We ran r2SCAN on Pt<sub>7</sub>Na<sub>3</sub>B<sub>2</sub> (R-3m) and found that its electrical resistivity of a square nanowire 8 nm wide at 300 K (r2SCAN) is 26.2 micro-ohm cm.
We ran r2SCAN on GaNbGe (Fdd2) and found that its electrical resistivity of a square nanowire 8 nm wide at 300 K (r2SCAN) is 37.1 micro-ohm cm.
When delta′-Ti<sub>2</sub>N is calculated with r2SCAN, the electrical resistivity of a square nanowire 8 nm wide at 300 K (r2SCAN) is 50.7 micro-ohm cm.
When CrP (P-6m2) is calculated with r2SCAN, the electrical resistivity of a square nanowire 8 nm wide at 300 K (r2SCAN) is 32.3 micro-ohm cm.
We ran r2SCAN on ScHoB<sub>4</sub> (Immm) and found that its electrical resistivity of a square nanowire 8 nm wide at 300 K (r2SCAN) is 24.2 micro-ohm cm.
We ran r2SCAN on NiLaSi<sub>3</sub> (I4mm) and found that its electrical resistivity of a square nanowire 8 nm wide at 300 K (r2SCAN) is 23.3 micro-ohm cm.
When Nb3Re (Fm-3m) is calculated with r2SCAN, the electrical resistivity of a square nanowire 8 nm wide at 300 K (r2SCAN) is 15.9 micro-ohm cm.
When L12 NbZn3 (Pm-3m) is calculated with r2SCAN, the electrical resistivity of a square nanowire 8 nm wide at 300 K (r2SCAN) is 31.9 micro-ohm cm.
We ran r2SCAN on Cu<sub>2</sub>SrNaP<sub>2</sub> (P-3m1) and found that its electrical resistivity of a square nanowire 8 nm wide at 300 K (r2SCAN) is 19.7 micro-ohm cm.
When La<sub>3</sub>As<sub>2</sub>Te (P-3m1) is calculated with r2SCAN, the electrical resistivity of a square nanowire 8 nm wide at 300 K (r2SCAN) is 51.4 micro-ohm cm.
When LaOsPtSi2 (lanthanum osmium platinum silicide) (I-4m2, no. 119) is calculated with r2SCAN, the electrical resistivity of a square nanowire 8 nm wide at 300 K (r2SCAN) is 19.0 micro-ohm cm.
We ran r2SCAN on NbSiAs (P4/nmm) and found that its electrical resistivity of a square nanowire 8 nm wide at 300 K (r2SCAN) is 82.4 micro-ohm cm.